Task: estimate the r2SCAN result for TiAl2Si (space group I4/mmm).
Answer: interband ε2 at 3 eV 26 and interband ε2 at 5 eV 18

Q: What does r2SCAN give for Zr6RuSe2 (space group P-62m)?
A: The interband ε2 at 3 eV is 15 and the interband ε2 at 5 eV is 8.8.

Task: estimate the r2SCAN result for Sr6Rh2Pd (space group No. 162).
Answer: interband ε2 at 0.5 eV 32, interband ε2 at 0.75 eV 26, interband ε2 at 1 eV 27, interband ε2 at 1.25 eV 21, interband ε2 at 1.5 eV 17 and interband ε2 at 2 eV 9.1

Q: What does r2SCAN give for Ca2Cu3AlSi4 (space group No. 115)?
A: The interband ε2 at 3 eV is 17 and the interband ε2 at 5 eV is 7.9.

Task: estimate the r2SCAN result for MgZrTi2N (space group No. 123).
Answer: interband ε2 at 3 eV 14 and interband ε2 at 5 eV 6.4

Task: estimate the r²SCAN+rVV10 result for antiperovskite La3InN (space group No. 221).
Answer: interband ε2 at 3 eV 7.0 and interband ε2 at 5 eV 9.2

Q: What does r2SCAN give for CuHfZrS4 (space group No. 74)?
A: The interband ε2 at 0.5 eV is 6.0, the interband ε2 at 0.75 eV is 2.1, the interband ε2 at 1 eV is 1.6, the interband ε2 at 1.25 eV is 1.9, the interband ε2 at 1.5 eV is 0.64 and the interband ε2 at 2 eV is 9.9.

Task: estimate the r2SCAN result for MgNiIr2 (space group No. 12).
Answer: interband ε2 at 0.5 eV 78, interband ε2 at 0.75 eV 62, interband ε2 at 1 eV 49, interband ε2 at 1.25 eV 41, interband ε2 at 1.5 eV 37 and interband ε2 at 2 eV 22